Computed values

r²SCAN predicts that ScCoH<sub>6</sub> (Fm-3m) has an average volume per atom of 9.9 Å³/atom.
r2SCAN+U+rVV10 predicts that MnInGaO<sub>4</sub> (R3m) has an average volume per atom of 12.0 Å³/atom.